First-principles data

We ran PBEsol on TaCoRh [C2/m] (-0.5% biaxial strain in the (001) plane) and found that its theoretical electronic band gap is 0.00 eV.